SevenNet-l3i5 (machine-learned potential) predicts that ZrWN2 in #164 (1:1 superlattice) has a bulk modulus of 326 GPa. PET-OMAD-S (machine-learned potential) gives TaAsP in #123 (1:1 superlattice) a bulk modulus of 160 GPa. PET-OMat-S (machine-learned potential) predicts that Ga4PAsBiSb in #8 (1:1 superlattice) has a bulk modulus of 49 GPa. SevenNet-0 (machine-learned potential) predicts that ordered MgS0.5Te0.25Se0.25 in #160 (1:1 superlattice) has a bulk modulus of 45 GPa. DFT (PBE) predicts that KAgTa2O6 in #123 (1:1 superlattice) has a bulk modulus of 196 GPa. SevenNet-l3i5 (machine-learned potential) predicts that MgCdZn2O4 in Pm (1 + 1 superlattice) has a bulk modulus of 114 GPa. MACE-MPA-0 (machine-learned potential) predicts that Sc2TaNbO8 in P-1 (2 + 2 superlattice) has a bulk modulus of 162 GPa. MACE-MPA-0 (machine-learned potential) gives CrNi3 in #59 (remark: not the ground state) a bulk modulus of 201 GPa. PET-OMAD-S (machine-learned potential) gives MgCdSeS in I212121 (1 + 1 superlattice) a bulk modulus of 53 GPa. PET-OMAD-S (machine-learned potential) gives TaNbTiCN2 in P1 (2 + 2 superlattice) a bulk modulus of 251 GPa. PET-OMat-S (machine-learned potential) predicts that Ca2Mg2As2IBr in Pmm2 (1 + 1 superlattice) has a bulk modulus of 23 GPa. PET-OMat-S (machine-learned potential) gives ordered ZnSe0.25S0.25Te0.5 in #156 (1:1 superlattice) a bulk modulus of 51 GPa.